| crystal | space group | case | functional | remark | indium-115 quadrupole coupling constant eQV_zz/h [MHz] | Voronoi spin population of the atom [electrons] |
|---|---|---|---|---|---|---|
| ZnGaInO<sub>4</sub> | P2/m, monoclinic | complex of a zinc-on-gallium antisite and tungsten replacing indium (Zn<sub>Ga</sub>–W<sub>In</sub>), Ga and Zn ordered in rows, charge 0, spin 1, on the In site with 6 O at a mean 2.19 Å, about Cs symmetry, nucleus: In with 6 O at 2.14 to 2.21 Å, 3.32 Å from the atom with the most spin, mean of 2 alike | r²SCAN on HSE06 geometries | sensitive to the k-mesh | 149 | 0.024 |
| cubic In<sub>2</sub>O<sub>3</sub> | - | complex of a vacant indium site and zirconium replacing indium (Va<sub>In</sub>–Zr<sub>In</sub>), charge -1, spin 1/2, on the In site with 6 O at a mean 2.18 Å and the In site with 6 O at a mean 2.19 Å, about C1 symmetry, nucleus: In with 6 O at 2.06 to 2.30 Å, 2.3 Å from the atom with the most spin | PBEsol on HSE06 geometries | this charge is never the stable one | 99.7 | -0.005 |
| monoclinic HfO2 | P21/c | C on O's site next to In on Hf's site, charge 0, spin 1/2, on the O site with 3 Hf at a mean 2.08 Å, about C1 symmetry, nucleus: In with 5 O at 2.05 to 2.42 Å and 1 C at 2.10 Å, part of the defect, 2.1 Å from the atom with the most spin | PBEsol on HSE06 geometries | - | -455 | 0.000 |